DFT results

DFT-r2SCAN gives a self-trapped electron in Cu2HgGeSe2S2 (space group C2) (remark: no self-trapped carrier was found) a polaron stabilization energy of 0.00 eV.

DFT-r2SCAN predicts that a (10-1)-oriented Pt6Si5 surface (space group P21/m) (outermost layer Pt (out of PtSi), subsurface PtSi, Si (out of PtSi) and PtSi) has an electron work function of 4.84 eV.

DFT-HSE06 predicts that a S atom occupying an O lattice site adjacent to an In atom occupying a Ga lattice site in monoclinic gallium sesquioxide has a metastable triple donor level (+3/+2) above E_v of 0.45 eV, a metastable triple donor level (+3/+2) below E_c of 3.74 eV, a metastable double donor level (+2/+1) above E_v of 2.03 eV, a metastable double donor level (+2/+1) below E_c of 2.15 eV, a metastable donor level (+1/0) above E_v of 1.13 eV and a metastable donor level (+1/0) below E_c of 3.05 eV.

DFT-r2SCAN predicts that the (021) surface of HfTi2O (space group Cmmm) (ending in Ti over HfO) has an electron work function of 3.79 eV.

r²SCAN+rVV10 predicts that a (201)-oriented BaPd2Se4 surface (space group P21/m) (outermost layer Se (out of BaPdSe), subsurface 3 Se, BaPd (out of BaPdSe) and 2 Pd) has a calculated band gap at the surface of 0.31 eV.

DFT-HSE06 gives tungsten(IV) selenide (WSe2) (space group P63mc) a calculated E_g (monolayer) of 2.02 eV.

DFT-HSE06 predicts that interstitial Ti (Ti_i) diffusion in zinc-blende boron monoarsenide (q = +1, unpaired electrons: 3) (remark: If the spin changes on the way, to 1 unpaired electrons, the barrier in r2SCAN could be as low as 2.75 eV; If the spin changes on the way, to 1 unpaired electrons, the barrier in HSE06 could be as low as 2.76 eV; this method missed its lab check) has an E_mig for diffusion in three dimensions of 3.40 eV.

DFT-r2SCAN predicts that the (031) surface plane of thallic fluoride (TlF3) (space group Pnma) (outermost layer Tl, subsurface 2 F) has a surface energy σ of 0.54 J/m2.